formula	symmetry	theory	B$_0$ [GPa]
arsenic dioxide	Pnma, No. 62	r²SCAN+rVV10	44
La2Mo3O12	P-421m	r²SCAN	52
Sc$_2$HfSiO$_4$(AsO$_4$)$_2$	Imma, No. 74	r²SCAN	180
Ni8Nb15MoO48	P1	r²SCAN+U	168